rutile TiO2 supercell (8 formula units) containing 1 oxygen vacancy and 2 Ga substituting for Ti, coherent epitaxial (110) film on MoO2, most stable of the arrangements tested, P1 structure | r2SCAN+rVV10 (remark: not checked against measurements; for one orientation of the dopants; the film keeps a shear from its dopants' order) | strain applied to the film plane via the basal-plane lattice parameter (tension positive): 5.84 % | in-plane strain εc imposed through lattice constant c (tensile > 0): -6.49 %
Al-substituted rutile TiO2 with interstitial hydrogen (8-f.u. supercell, 1 Al_Ti, 1 H_i), coherent epitaxial (101) film on IrO2, most stable of the arrangements tested, P1 structure | DFT (LDA) (remark: not checked against measurements; for one orientation of the dopants; the film keeps a shear from its dopants' order) | strain applied to the film plane via the basal-plane lattice parameter (tension positive): -2.19 % | in-plane strain εc imposed through lattice constant c (tensile > 0): 7.76 %
rutile TiO2 supercell (8 formula units) containing 1 oxygen vacancy and 2 Al substituting for Ti, coherent (110) epitaxy on IrO2, most stable of the configurations tested, Cm | r2SCAN+rVV10 (remark: not checked against measurements; the film keeps a shear from its dopants' order) | strain applied to the film plane via the basal-plane lattice parameter (tension positive): -1.32 % | in-plane strain εc imposed through lattice constant c (tensile > 0): 7.01 %
rutile TiO2 supercell (8 formula units) containing 1 oxygen vacancy and 1 Mg substituting for Ti, coherent epitaxial (110) film on SnO2, most stable of the arrangements tested, P1 structure | r2SCAN+rVV10 (remark: not checked against measurements; for one orientation of the dopants; the film keeps a shear from its dopants' order) | strain applied to the film plane via the basal-plane lattice parameter (tension positive): 3.23 % | in-plane strain εc imposed through lattice constant c (tensile > 0): 7.34 %
rutile TiO2 supercell (8 formula units) containing 1 oxygen vacancy and 2 Al substituting for Ti, lowest arrangement found, (101) film strained 50% of the way to the lattice of RuO2, space group P1 | r2SCAN+rVV10 (remark: not checked against measurements; the film keeps a shear from its dopants' order) | strain applied to the film plane via the basal-plane lattice parameter (tension positive): -0.75 % | in-plane strain εc imposed through lattice constant c (tensile > 0): 2.58 %